Simulation summary

YPd3Ga2 in P63/mmc, (10-14) surface plane | r²SCAN | work function φ 4.05 eV
TiIrGe in Ima2 | r²SCAN | mean formation energy of a set of vacancies 0.15 eV
La12Ni6Hg in Im-3 | r2SCAN+rVV10 | shear modulus G 14 GPa | Young's modulus 37 GPa
LaPr3Co8As8 in P4/mmm | r²SCAN | shear modulus G 64 GPa | Young's modulus 160 GPa
antiperovskite Gd3AlC, (100) surface plane | RPBE | RPBE adsorption energy of N -1.83 eV
InSbS3 in Pnma | r2SCAN+rVV10 | ΔEf -0.56 eV atom⁻¹
Pr2TeO6 in P212121 | HSE (remark: without spin-orbit coupling) | min[E_CB2(k) − E_CB1(k)] for k near the CBM (HSE06, up to 5 eV) 0.47 eV
C6O2F4 in P21/c, B on C's site | the study of a defect (r2SCAN+rVV10, against HSE06's band edges) | formation energy of the dopant with the Fermi level at midgap 2.07 eV
Fe3Pt7 in C2/m | r²SCAN | shear modulus G 74 GPa | Young's modulus 200 GPa
Y6CuBi2 in P-62m, no spin | r²SCAN | density 6.59 g/cc | crystal binding energy relative to isolated atoms 4.22 eV atom⁻¹ | DOS at EF 1.687 per eV per atom
Na3B5O8S in P21/c | r²SCAN | shear modulus G 28 GPa | Young's modulus 68 GPa
In2TeSe4 in I4/m | HSE06 with spin-orbit coupling | calculated band gap Eg 2.04 eV